First-principles data

| Crystal | Space group | Theory | Average volume per atom [Å3/atom] |
|---|---|---|---|
| TlPSe2S | Immm | r2SCAN+rVV10 | 26.3 |